Computed values

the reaction Al(C2H5)3* → Al(C2H5)2* + C2H5* on Al/Ni-terminated NiAl(110) precovered with 3.0 Me-amd per nm², 1.64 nm² cell, Me-amd: N,N'-dimethylacetamidinate
functional: harmonic transition-state theory on RPBE//rev-vdW-DF2
remark: the barrier may be too high, as the path starts above the reactants' lowest state; may be too fast, as any rise to the separated fragments isn't counted; the reactant is unbound in this method, so this means little
log10 kf(200 °C) in s⁻¹: -41.0
log10 kf(300 °C) in s⁻¹: -32.3
log10 kf(400 °C) in s⁻¹: -26.2

Si₀.₅Ge₀.₅(100) fully covered by OH–Si–Ge–H dimers, with the adsorbates on alternating sides of the row, etch step (*GeH)(*Si)2Si(OH) + HF(g) + HF(g) → (*GeH)(*Si)SiF(OH) + *SiH + HF(g) (HF breaking the Si-Si back bond, with a second HF as the proton's relay), target Si bound before the step to O at 1.66 Å, Ge at 2.47 Å and two Si neighbours at 2.35 and 2.36 Å, 2.35 Å bond severed, in-plane cell area 1.22 nm²
functional: rev-vdW-DF2//r2SCAN+rVV10
remark: not checked against measurements; a better way to the gas may need less; one random arrangement of the alloy
desorption energy of the gas-phase product: 0.49 eV

clean Ir(111) surface, band of the antisymmetric deformation of CH3 bonded to N (the higher in wavenumber of 2 such; 2 modes per cell) at the reacting site before the step NMe2* + H* → HNMe2 (earlier: HNMe2 dissociates at a bond to H), A_cell = 1.0 nm²
functional: r2SCAN+rVV10
remark: such values missed their lab check in r2SCAN+rVV10
mean harmonic wavenumber weighted by IR intensity: 1463 cm^-1
harmonic wavenumber with deuterium substituted for hydrogen: 1058 cm^-1

amorphous In-Ga-Zn oxide (In:Ga:Zn = 3:2:1), O atom (bonded to 1 Ga and 2 Zn; 2.86 Å from the defect) at interstitial H (charge -1; as H on metal; nearest metals In at 1.8 Å, Zn at 2.1 Å, Ga at 2.7 Å, Zn at 3.1 Å and Ga at 3.5 Å)
functional: r2SCAN
remark: not checked against measurements; a learned potential made the glass; usually not the lowest form at this charge; without the cell's charged background, about 0.2 eV higher per unit of positive charge; with the core hole its sign may differ
O 1s BE shift (initial state only) vs. mean O BE of the defect-free film: -0.49 eV
ΔEB(O 1s, initial state) with respect to the same site in the defect-free cell: -0.03 eV

the aqueous cleavage of the Si-N bond of Si(CH3)2(NH2)-NHSiH3 (a cluster model of SiCN) by H2F3⁻, 3 further explicit waters, etchant at 1 mol/L, associative path
functional: ωB97M-V/SMD//B3LYP-D4
remark: this method missed its lab check
relative Gibbs energy of intermediate 3 (adduct, 25 °C, separated reactants = 0): -21.1 kJ mol⁻¹
ΔGPC relative to isolated reactants (T = 25 °C): -65.4 kJ mol⁻¹

(110) superlattice composed of the perovskites BaTiO₃ and BaZrO₃, 3 and 1 cation planes in turn, stress-free, space group Pmm2, pseudocubic axes a ≤ b
functional: PBEsol
remark: not checked against measurements; the cell is polar, so this may be a frozen ferroelectric's response
point-charge polarization with formal ionic charges: 21.0 μC cm⁻²

Mo-doped Σ9 (114)[11̄0] symmetric tilt grain boundary in fcc Rh, Rh-site substitution, solute areal density 0.82 nm⁻²
functional: r2SCAN + Landauer transport
remark: this method missed its lab check on pure metals' clean boundaries; may not be converged
ΔγGB (specific resistance change from the clean GB): 0.019 fΩ m²
RA: 0.428 fΩ m²
average reflection probability R: 50.4 %
G/A (Landauer): 1.177 ×10¹⁵ S/m²

BP (F-43m) at 3.12% Se occupancy of the P site (1.3×10²¹ Se atoms per cm³), neutral dopants in a periodic supercell, undoped r2SCAN lattice parameters, without SOC
functional: LAK on r2SCAN geometries
remark: not checked against measurements
doped-to-undoped band velocity ratio at the Fermi surface, corrected for supercell band folding: 0.95
unfolded-band spectral weight at kF: 88 %
Se character of the band at the Fermi surface: 4.9 %
contribution of the replaced host atom to the band at the Fermi surface before doping: 2.0 %

O loss from adsorbed HCO to give CH* and O* on the Al/Co termination of CoAl(110) after preadsorption of 3.3 Al(CH₃)/nm², lateral cell area: 0.91 nm²
functional: rev-vdW-DF2
remark: this method missed its lab check on clean surfaces' barriers; the program warned about an electronic state
ETS − EIS, with the adsorbed reactant as initial state: 0.52 eV
transition-state energy relative to the separately adsorbed products: 1.26 eV
ΔΔE_TS (covered − clean, each vs. gas phase): 0.03 eV

a free-standing (011) film of 16 cation layers cut from polar orthorhombic (Pca21) Hf0.5Zr0.5O2, polar axis c, Hf and Zr in alternate planes, bare
functional: PBEsol on r2SCAN+rVV10 geometries
remark: not checked against measurements
energy of the parent bulk crystal relative to the bulk monoclinic (P21/c) phase: 55.2 meV per cation

Si (Fd-3m), interstitial F at the Frank partial of vacancy type, Burgers vector 1/3⟨111⟩, line along ⟨110⟩, fault plane (111), core structure: 5/7 ring, with every atom fourfold, one defect per 15.4 Å of line
functional: HSE06 on r2SCAN geometries
remark: the same calculation in r2SCAN missed its lab check
Eb to the dislocation (Eb > 0 attractive), EF − E_VBM = 0.17 eV: 1.21 eV
Eb to the dislocation (Eb > 0 attractive), EF − E_VBM = 0.92 eV: 1.24 eV

initially bare Cu2O(111), after adsorbing 0.8 HBr per nm², 1.24 nm² cell
functional: r2SCAN+rVV10
remark: a rebuilt layer, which a real surface needn't reach; its electronic state is in doubt
mean QTAIM (Bader) atomic charge of added Br bonded to 2 Cu: -0.43 e
d_Br-Cu (avg.), added Br bound to 2 Cu: 2.320 Å

amorphous SiO₂ surface model (OH coverage = 4.1 nm⁻²), band of the rock of CH3 bonded to Si (mixed with the antisymmetric Si-C stretch of CH3 bonded to Si; the 3rd highest in wavenumber of 3 such; one mode per cell) at the reacting site after the step O-H* + SiMe3(NEt2) → O-SiMe2(NEt2)* + CH4, A_cell = 1.5 nm²
functional: rev-vdW-DF2
remark: such values missed their lab check in r2SCAN+rVV10; one small patch, and a learned potential made the glass; the product may have lower forms
ω_harm: 671 cm^-1

hexagonal La₂O₃ (P3̄m1, No. 164), complex formed by a lanthanum-site vacancy and a nitrogen-for-oxygen substitution (V_La–N_O), charge +4, at a 4-fold site of O, C1 symmetry, local vibrational mode: the 2nd highest of 6
functional: r2SCAN
remark: its lab check passed, but had no case like this
isotopic shift in harmonic frequency on replacing the defect's ¹⁴N with ¹⁵N: -30.6 cm^-1

BiSbTe₃ (P2/m, No. 10), phosphorus-for-tellurium substitution (P_Te), ordered alloy, 2n, first shell of 1 Sb plus 2 Bi averaging 3.04 Å, elemental-reservoir limit with zero chemical potential offsets
functional: r2SCAN+rVV10 with HSE06 band edges
remark: an unsure finite-size correction; not checked against measurements
formation energy for EF in the middle of the band gap: 0.89 eV
equilibrium charge state for a mid-gap Fermi level: -1 e

amorphous 1:3:2 indium-gallium-zinc oxide, O atom (bonded to 1 In and 3 Zn; to 1 In and 2 Zn without the defect; 2.93 Å from the defect) at interstitial H (charge -1; as a hydroxyl; nearest metals Ga at 2.3 Å, Zn at 2.5 Å, Zn at 3.0 Å, In at 3.2 Å and Zn at 3.4 Å)
functional: r2SCAN
remark: not checked against measurements; a learned potential made the glass; metals trap two of the electrons, and in HSE06 such forms are almost never as stable as charge +1; without the cell's charged background, about 0.2 eV higher per unit of positive charge; with the core hole its sign may differ
O 1s BE shift (initial state only) vs. mean O BE of the defect-free film: 0.34 eV
ΔEB(O 1s, initial state) with respect to the same site in the defect-free cell: 0.26 eV